Calculations on the reaction MoO2(acac)2(g) + 3 HCOOH(g) → Mo(s) + 2 CH2CCHC(CH2)OH(g) + 3 CO2(g) + 4 H2O(g) (acac: acetylacetonate) with r2SCAN+rVV10//rev-vdW-DF2 (remark: this method missed its lab check, putting depositions too far uphill) yield an electronic reaction energy of 5.68 eV, a reaction free energy with each gas at 1 bar (200 °C) of 1.81 eV, a reaction free energy with each gas at 1 bar (300 °C) of 1.06 eV and a reaction free energy with each gas at 1 bar (400 °C) of 0.31 eV.